Simulation summary

When ScIn2Al3Mg3O12 (space group Cm) is calculated with DFT-PBEsol, the E$_{form}$ is -2.72 eV/atom.
When orthorhombic Zr$_{2}$TaRuO$_{8}$ (space group Imm2) is calculated with DFT-PBEsol, the E$_{form}$ is -2.72 eV/atom.
When monoclinic CsKSe$_{3}$ (space group Cm) is calculated with DFT-r2SCAN (remark: doubtful: it includes the strain energy of another functional's geometry), the E$_{form}$ is -0.94 eV/atom.
When orthorhombic SnSi$_{4}$CGe$_{4}$ (space group Imm2) is calculated with r²SCAN+D3(BJ) (remark: doubtful: it includes the strain energy of another functional's geometry), the E$_{form}$ is 0.24 eV/atom.
We ran DFT (LDA) on a sheet of Ge2SSe (space group P21/m) (1 layer) and found that its E$_{form}$ is -0.19 eV/atom.
We ran DFT (LDA) on a 2D sheet of monoclinic TaMoS$_{2}$Se$_{2}$ (space group Cm) (number of layers: 1) (remark: doubtful: it includes the strain energy of another functional's geometry) and found that its E$_{form}$ is -0.91 eV/atom.
When orthorhombic NbMo$_{3}$Se$_{8}$ (space group Pmm2) is calculated with r²SCAN+D3(BJ), the E$_{form}$ is -0.80 eV/atom.
We ran DFT (LDA) on monoclinic TaMoSe$_{4}$ (space group Cm) (remark: doubtful: it includes the strain energy of another functional's geometry) and found that its E$_{form}$ is -0.76 eV/atom.
When trigonal NaLiBa$_{2}$Pd$_{2}$H$_{6}$ (space group P$\bar{3}$m1) is calculated with DFT-PBEsol, the E$_{form}$ is -0.56 eV/atom.
We ran DFT-PBEsol on L21 Co$_{2}$NiGe and found that its E$_{form}$ is -0.13 eV/atom.
We ran WC on rhombohedral Ga$_{5}$AlN$_{6}$ (space group R3) (remark: doubtful: it includes the strain energy of another functional's geometry) and found that its E$_{form}$ is -0.67 eV/atom.
We ran r²SCAN+SOC on hexagonal WSiC$_{2}$ (space group P6$_{3}$mc) (remark: doubtful: it includes the strain energy of another functional's geometry) and found that its E$_{form}$ is 0.25 eV/atom.
When tetragonal PtCoAl (space group I4mm) is calculated with DFT (LDA) (remark: doubtful: it includes the strain energy of another functional's geometry), the E$_{form}$ is -0.51 eV/atom.
When Co10AgPd3 (space group Pm) is calculated with DFT-PBE, the E$_{form}$ is 0.14 eV/atom.
We ran MACE-MPA-0+D3(BJ) (machine-learned potential) on monoclinic ScInAl$_{2}$O$_{6}$ (space group Cm) and found that its E$_{form}$ is -2.98 eV/atom.
We ran SevenNet-0 (machine-learned potential) on orthorhombic Ta$_{3}$WMo$_{2}$ (space group Amm2) and found that its E$_{form}$ is -0.20 eV/atom.